Task: estimate the r2SCAN+rVV10 result for a surface Ir atom (bonded to 9 Ir, and to Cl of the adsorbate; 0.1 Å above the adsorbate-free surface's top heavy atom; one of 2 alike) beside intact adsorbed TaCl5 on adsorbate-free Ir(111) (surface concentration Γ = 0.98 nm⁻²).
Answer: smallest bonded Ir–Ir distance 2.69 Å, largest bonded Ir–Ir distance 2.77 Å and Ir–Cl bond length to the adsorbate 2.41 Å